Computed values

Crystal	Case	Functional	Normal component of the F kinetic energy after 7.28 fs [eV]	Normal component of the F kinetic energy after 15.13 fs [eV]	Normal component of the F kinetic energy after 23.52 fs [eV]	Normal component of the F kinetic energy after 31.73 fs [eV]	Normal component of the F kinetic energy after 42.78 fs [eV]	Normal component of the F kinetic energy after 53.5 fs [eV]
fluorinated α-Al2O3(0001) (15.3 bridging F nm⁻²)	recoil ejection of F from the surface, 50° off-normal (outward) kick at a random open azimuth to the topmost F with 2 F-Al bonds to the surface, 13.18 eV, one trajectory, 1.37 nm² cell, 0 K	r2SCAN molecular dynamics	4.45	3.93	3.62	2.82	2.00	1.57